{"compound": "Li5AuTa2Te8 (lithium gold tantalum telluride)", "space_group": "P-42m, No. 111", "method": "r²SCAN", "volume [Å³/atom]": 35}
{"compound": "KLiO", "space_group": "Cmce", "method": "r²SCAN", "volume [Å³/atom]": 15}